We ran vdW-DF2 on Ga$_{12}$TeSe$_5$S$_4$ in P2/m (remark: doubtful: it includes the strain energy of another functional's geometry) and found that its Ga$_6$Se$_3$S$_2$–Ga$_6$Te$_3$S$_2$ mixing energy (R-3m endmembers as reference) is 0.701 meV/atom.